First-principles data

Zr$_{2}$Zn$_{3}$Al (R-3m) by r²SCAN → formation energy per atom -0.45 eV/atom
ErZnAsO (P4/nmm) by DD-r2SCANH (remark: 4f levels left out) → computed E$_{gap}$ 2.04 eV
Fe3AlSi2 (P6/mmm), (30-31) surface by r²SCAN → surface formation energy 2.01 J/m2
ScTi$_{2}$N$_{3}$ (Immm) by r²SCAN → shear modulus of elasticity 190 GPa, Young's modulus 461 GPa
PaRhAl$_{5}$ (P4/mmm) by r²SCAN → volume per atom 18.2 Å3/atom
LuWO$_{4}$ (P2/c) by r2SCAN+U → shear modulus of elasticity 75 GPa, Young's modulus 198 GPa
MgCd$_{3}$S$_{4}$ (P-43m) by r2SCAN+rVV10 → mass density 4.18 g/cm3, E$_{hull}$ (compound itself excluded from the hull) 17 meV per atom, cohesive energy E$_{c}$ 3.25 eV/atom
Cu2SiSe2S (Cmc21) by B3LYP, of the electrons alone, at long wavelengths → birefringence Δn 0.118, RI 2.684
AgCu$_{2}$SbS$_{4}$ (Pmn2$_{1}$) by r2SCANh → total magnetic moment per atom 0.00 Bohr magnetons per atom
InAlO2 (R-3m) by r²SCAN → Λ$_{50}$ at 300 K (phonon BTE, r2SCAN) 49.8 nm, four-phonon scattering fraction for heat-carrying modes at 300 K from the Boltzmann transport equation with r2SCAN 9.4 %, r2SCAN gain in phonon thermal conductivity at 300 K with all elements monoisotopic 0.2 %
KH (Fm-3m) by Boltzmann equation in r2SCAN → ratio of coherence conductivity κ$_{c}$ to total lattice thermal conductivity κ$_{L}$ at 300 K (BTE with the r2SCAN functional) 1.28 %, ratio of maximum to minimum directional lattice thermal conductivity at 300 K from the Boltzmann transport equation with the r2SCAN functional 1.00, minimum over directions of the lattice thermal conductivity κ$_{l}$ at 300 K from r2SCAN Boltzmann transport 7.88 W m-1 K-1, r2SCAN BTE mode-averaged phonon linewidth normalized by frequency at 300 K 5.12 %, mean κ$_{lat}$ at T = 300 K obtained by solving the phonon Boltzmann equation with r2SCAN force constants 7.88 W m-1 K-1
AcHg$_{2}$O (P2$_{1}$/m) by r²SCAN → mass density 10.76 g/cm3, E$_{hull}$ (compound itself excluded from the hull) -63 meV per atom, cohesive energy E$_{c}$ 3.58 eV/atom, density of states at the Fermi level 0.26 per eV per atom
tetragonal Ruddlesden–Popper La$_{4}$Ni$_{3}$O$_{10}$, (110) face by r²SCAN → surface formation energy 1.22 J/m2
KTlBi (C2/m) by r²SCAN → mass density 6.78 g/cm3, E$_{hull}$ (compound itself excluded from the hull) -4 meV per atom, cohesive energy E$_{c}$ 2.08 eV/atom, density of states at the Fermi level 0.44 per eV per atom
InGeTe$_{3}$ (P-31m) by HSE → HSE06 conduction-band complexity factor 1, smallest principal electron effective mass (HSE06) 0.21 m_0, effective mass m* of electrons along the axis of largest mass from the HSE06 hybrid functional 0.39 m_0, min[E$_{CB2}$(k) − E$_{CB1}$(k)] for k near the CBM (HSE06) 0.10 eV, assured HSE06 conduction-band complexity factor 1, assured m*$_{DOS}$,e (HSE06) 0.15 m_0
BaSr$_{4}$O$_{5}$ (R-3m) by r2SCANh → total magnetic moment per atom 0.00 Bohr magnetons per atom
aragonite-type LaBO$_{3}$ by HSE → highest principal lattice thermal conductivity at 300 K from the Peierls–Boltzmann equation with the HSE06 hybrid functional 3.31 W m-1 K-1, HSE06 gain in phonon thermal conductivity at 300 K on removing isotope scattering 9.65 %
SnTe$_{2}$ (P-3m1) by r2SCAN+rVV10 → total magnetic moment per atom 0.00 Bohr magnetons per atom
AgCuHgGeTe$_{4}$ (I-4) by r²SCAN → volume per atom 30.4 Å3/atom
MgAg$_{3}$Sn (P2$_{1}$/m), (20-1) face by r²SCAN → surface formation energy 0.66 J/m2
La2Rh3Bi2 (Pmmn) by r2SCAN+rVV10 → shear modulus of elasticity 30 GPa, Young's modulus 80 GPa
PaSc (P-6m2) by r2SCAN+rVV10 → width of the hyperbolic energy window 0.00 eV, chroma √(a*² + b*²) 6, lightness L* 85, a* (+ red, − green) 5, b* 3, smallest eigenvalue of the plasma frequency tensor 4.37 eV
LiGe$_{2}$VO$_{6}$ (P2$_{1}$/c) by Boltzmann equation in r2SCAN → ratio of coherence conductivity κ$_{c}$ to total lattice thermal conductivity κ$_{L}$ at 300 K (BTE with the r2SCAN functional) 17.00 %, r2SCAN BTE mode-averaged phonon linewidth normalized by frequency at 300 K 3.20 %
ZnAl$_{2}$GeN$_{4}$ (I-42m) by strained cells' stresses (r2SCAN+rVV10) → longitudinal modulus used as AMSET input 358 GPa